Formula	Symmetry	System	Theory	Remark	Result
LiCu₃	Pm-3m	-	PBEsol+SOC	-	DOS within ~0.4 eV of EF 0.302 states/eV per atom
CsNaPdH₂	I4mm	-0.75% (001) biaxial strain	r2SCAN	doubtful	average ε∞ 6.688; directionally averaged long-wavelength refractive index 2.586
CdZn₄Se₅	R3m	-	PET-OMAD-S (machine-learned potential)	-	lowest zone-centre optic mode frequency (negative when imaginary) 30.95 cm⁻¹
Nb₂Co₃Cu	R-3m	-	PBEsol	-	E_form -0.09 eV/atom
B₃N₂As	I-4m2	ε_[110] = +1.5%, uniaxial	r2SCAN	-	average transverse strain -0.264 %
B₃NP₂	Imm2	ε_[010] = -3%, uniaxial	LDA	-	elastic strain energy 13.69 meV per atom; uniaxial stress σ (positive in tension) -15.85 GPa
InZrCu4	F-43m	-	PBEsol	-	DOS within ~0.2 eV of EF 0.636 states/eV per atom; shear modulus (VRH average) 44.25 GPa; Hill Young's modulus EH 120.4 GPa; single-crystal elastic constant C11 173.1 GPa; single-crystal elastic constant C12 129.1 GPa; single-crystal elastic constant C44 70.43 GPa
half-Heusler TaFeSb	-	+1.6% (111) biaxial strain	r2SCAN+rVV10	-	elastic strain energy 8.484 meV per atom; half-trace of the in-plane stress tensor (compression negative) 4.872 GPa
Ba3La3YO9	R3	-	PBEsol	-	volume per atom 18.7 Å³/atom
WAg₂Cu	I4/mmm	-	vdW-DF2	doubtful: it includes the strain energy of another functional's geometry	E_form 0.91 eV/atom
BaPt₂As	I-42d	ε_[110] = -1%, uniaxial	r2SCAN	doubtful	DOS within ~0.2 eV of EF 0.274 states/eV per atom
AgCr₂BiF₈	I422	-	PBEsol	without LO-TO splitting	top zone-centre optical mode 476 cm⁻¹
Cs₂AuH	R-3m	-	WC	-	single-crystal elastic constant C13 9.06 GPa; single-crystal elastic constant C33 22.16 GPa; single-crystal elastic constant C44 10.96 GPa; Hill-averaged Poisson ratio 0.308; aggregate compressional wave velocity VP 1.783 km s⁻¹; polycrystalline shear wave velocity 0.940 km s⁻¹
Sc₂AsTe	P6₃/mmc	-3% biaxial (0001) strain at constant perpendicular cell length	r2SCAN+D3(BJ)-ATM	-	theoretical bandgap energy 0.00 eV
Pb₄SiGe₃	P3m1	-2.25% biaxial (10-10) strain at constant perpendicular cell length	r2SCAN	without LO-TO splitting	top zone-centre optical mode 352 cm⁻¹
BaSrZn₂Ge₂	P-3m1	-	PBEsol	-	theoretical bandgap energy 0.00 eV